DFT results

compound; space group; theory; onset of direct absorption at 1 per μm [eV]; computed onset above band gap [eV]; onset of direct absorption at 10 per μm [eV]; direct absorption at 589 nm [per μm]; efficiency of an ideal solar cell 0.5 μm thick by direct absorption [%]
Rb2HPO4·2H2O; P21/c; r2SCAN shifted to the HSE06 gap; 7.61; 1.05; 8.48; 0.00; 0.0